C2Hf5Ta (#156), neutral O interstitial defect, pure-element reservoirs, 32-atom supercell / r2SCAN+D3(BJ)-ATM / defect formation energy: -6.3 eV
HfTiCu3 (P4/nmm), (100) surface, 6.3 Å film / MACE-MPA-0 (machine-learned potential) / surface energy: 1.8 J/m²
S3Sr, thin film exposing the (100) face, with a thickness of about 13 Å / sX-LDA / ionization potential: 5.9 eV
N5Nb4 (#87), O atom occupying a N lattice site (5-fold site), substituted fraction x = 1/20 / r²SCAN / substitution energy: -1.9 eV
Co5Ni3Ru2 (#156), Fe atom occupying a Co lattice site (next to 9 Co and 3 Ru), doped with 20% iron / GGA-PBEsol (remark: doubtful) / net spin moment of the cell: 7.894 μB
LuCuO2 (R-3m), (11-20) surface, 5.1 Å film / r2SCAN+rVV10 / surface energy: 1.5 J/m²
Ac2MnNiO6 (#12), neutral Ni vacancy, 40-atom simulation cell / r2SCAN+rVV10 / net spin moment of the cell: 16 μB / largest spin moment on one atom: 2.696 μB
Pt2S3Se2TaTe (#8) / r2SCAN+rVV10 / density of states within about 0.4 eV of the Fermi level: 0.256 states/eV per atom